Simulation summary

According to r2SCAN+rVV10, a slab model of the orthorhombic Pca21 HfO2 (001) surface (free-standing, 6 cation layers) (polar axis c, with 2 × (O added as a peroxide) on each face per 26 Å² cell, faces named by its polarization as cut) (remark: not checked against measurements; the film left that phase as it relaxed, and what it became depends on the search) has a mean bond length of peroxide O bound to 2 cations (at the polarization's positive face) of 2.13 Å and a mean Bader charge of peroxide O bound to 2 cations (at the polarization's positive face) of -0.69 e.